Computed values

PET-OMAD-S (machine-learned potential) run on monoclinic Pb5S2Se3 [C2/m, monoclinic], (1 1 0) facet, 8.2 Å slab finished: surface formation energy = 0.43 J/m^2
LDA run on TaNbN2, thin (10-10)-oriented layer, t ≈ 10 Å, outermost N atoms replaced with P finished: DOS within ~0.2 eV of EF = 0.470 states/eV per atom
PBEsol run on orthorhombic BaSr4O5 [Immm, orthorhombic] finished: theoretical largest gap near EF = 2.425 eV, theoretical occupied-unoccupied gap = 2.425 eV
PBEsol run on tetragonal ZrFePdSi2 [I-4m2, tetragonal], (1 0 0) facet, 5.8 Å slab (remark: doubtful) finished: work function φ = 4.26 eV
PW91 run on tetragonal HfTiO4 [I-4m2, tetragonal], (1 0 0) facet, 7.8 Å slab finished: electron affinity = 3.88 eV
PBEsol run on tetragonal TaSiC2 [P-4m2, tetragonal] finished: DOS within ~0.4 eV of EF = 0.507 states/eV per atom
LDA run on monoclinic TiMnIr2Br12 [C2, monoclinic] (remark: doubtful: it includes the strain energy of another functional's geometry) finished: energy of mixing ΔE_mix (reference states: TiIrBr6 and MnIrBr6, both in space group C2/c) = -23.10 meV/atom
PBE run on tetragonal IrO2 [P42/mnm, tetragonal], (1 0 0) facet, 4.5 Å slab finished: DOS within ~0.2 eV of EF = 0.971 states/eV per atom